Simulation summary

[r2SCAN meta-GGA] GaInO3 II, 300 K: phonon frequency at which cumulative κ_lat reaches 50% of the total = 65 1/cm, phonon frequency at which cumulative κ_lat reaches 90% of the total = 194 1/cm
[r²SCAN+U+rVV10] NiBr2 [R-3m, No. 166], 300 K: phonon frequency at which cumulative κ_lat reaches 50% of the total = 69 1/cm, phonon frequency at which cumulative κ_lat reaches 90% of the total = 116 1/cm